DFT results

- InGaZnO4 (amorphous, 6.9 surface OH per nm²), surface In atom (bonded to 5 O; 4.2 Å below the adsorbate-free surface's top heavy atom) beside reacted SiCl4 (split into Cl3Si (on O) and Cl (on Ga)), coverage 0.86 per nm²: r2SCAN+rVV10 (remark: one small patch, and a learned potential made the glass; the surface is metastable, as it has a lower form; other products may be lower) shortest In–O bond length 2.06 angstrom, longest In–O bond 2.43 angstrom